Simulation summary

ThOI2 [R3m], sheet, 1 layer / HSE12 / computed band gap 2.9 eV
Au8Cu3 [C2/m] / r2SCAN / cell length a 9.217 Å / unit-cell parameter b 3.771 Å / c 10.57 Å
monoclinic ordered AgInS0.5Te0.5Se [C2, monoclinic] / r2SCAN / hole effective mass m_h* harmonically averaged over directions 0.195 mₑ / polycrystalline shear modulus in the Voigt-Reuss-Hill approximation 14.20 GPa / modulus of elasticity (Hill average) 38.80 GPa / ΔH_mix relative to Ag2In2STe3 (C2) and Ag2In2SSe3 (C2) 3.697 meV atom⁻¹ / Voigt-Reuss-Hill Poisson ratio ν_VRH 0.366 / v_L (polycrystal) 3.483 km s⁻¹
HfAuAl [P-62m] / r2SCAN / N(E) within ~0.2 eV of E_F 0.321 states/eV per atom
1T-NbTe2, Sn_Te, 12.5% Sn substitution / rVV10 / N(E) within ~0.4 eV of E_F 0.707 states/eV per atom
tetragonal Y2PdAu3Ga4 intermetallic [P-4m2, tetragonal], neutral V_Au (5-fold site), 30 atoms/cell / r2SCAN / N(E) within ~0.4 eV of E_F 0.463 states/eV per atom
ZrScAl6 [Fm-3m] / MACE-MPA-0 (machine-learned potential) / polycrystalline shear modulus in the Voigt-Reuss-Hill approximation 61.72 GPa / modulus of elasticity (Hill average) 153.1 GPa / highest Γ-point phonon frequency of the simulation cell 349.9 cm-1 / ΔH_mix relative to ScAl3 (Pm-3m) and ZrAl3 (Pm-3m) -0.267 meV atom⁻¹ / Voigt-Reuss-Hill Poisson ratio ν_VRH 0.240 / v_L (polycrystal) 7.097 km s⁻¹
hexagonal RuCo4Cu9 intermetallic [P-6m2, hexagonal] / MACE-MPA-0 (machine-learned potential) / polycrystalline shear modulus in the Voigt-Reuss-Hill approximation 56.41 GPa / modulus of elasticity (Hill average) 151.2 GPa / elastic stiffness coefficient c11 252.5 GPa / elastic stiffness coefficient c12 152.7 GPa / elastic stiffness coefficient c13 86.18 GPa / elastic stiffness coefficient c33 271.9 GPa
La3P2 [R-3m], (11-20) surface, 6.2 Å film / PBEsol / surface energy 1.0 J m⁻²
tetragonal TiVSn intermetallic [I4/mmm, tetragonal], (001) surface, 21.4 Å thin film / r2SCAN / N(E) within ~0.2 eV of E_F 0.622 states/eV per atom
Sn2HgBi2 [P4/mbm] / vdW-DF-cx / lowest zone-centre optic mode frequency (negative when imaginary) -33.70 cm-1
MgHgS2 [Pmc21], (010) surface, 21.0 Å film / vdW-DF / ionisation energy 6.1 eV